DFT results

tetragonal MnAl (manganese aluminum) in #141, (1 0 1) face, slab thickness = 6.6 Å by r2SCAN -> density of electronic states g(E) within roughly 0.2 eV on either side of the Fermi level 0.572 states/eV per atom, spin polarisation of the electronic states near the Fermi level -36.03 %, max. atomic spin moment m_s 3.825 μ_B